First-principles data

Crystal	Theory	Remark	Refractive index at 1550 nm
amorphous germanium-arsenic-tellurium (27 at.% Ge, 20 at.% As and 53 at.% Te)	r2SCAN with HSE06's shift	a learned potential made the glass	4.402
amorphous germanium-antimony-tellurium-selenium (25 at.% Ge, 45 at.% Sb, 16 at.% Te and 14 at.% Se)	r2SCAN with HSE06's shift	a learned potential made the glass	5.310
amorphous germanium-tellurium-selenium (34 at.% Ge, 42 at.% Te and 24 at.% Se)	r2SCAN with HSE06's shift	a learned potential made the glass	3.694
amorphous germanium-selenium-sulfur (10 at.% Ge, 76 at.% Se and 14 at.% S)	r2SCAN with HSE06's shift	a learned potential made the glass	2.474